Calculated properties

According to r2SCAN meta-GGA, AgAl7Ba2 (#115) has a computed band gap of 0.00 eV. According to the study of a defect (r²SCAN, against HSE06's band edges, with one trapped carrier's self-interaction removed), a copper dopant on a mercury site in ordered Hg0.2Cd0.8S (#160) has a defect's formation energy in mid-gap, under the growth that favours it of 0.38 eV. At the r2SCAN meta-GGA level, ordered ZnSnSb1.5As0.5 (100) (#5) (remark: on (100), next to Sb and Sn) shows an energy of H2's fragments side by side in r2SCAN of 0.62 eV. According to HSE06 hybrid DFT, O4SbSc (#15) has a computed least direct gap of 4.59 eV, a density of 5.70 g/cm³ and an energy above competing phases of 79 meV/atom.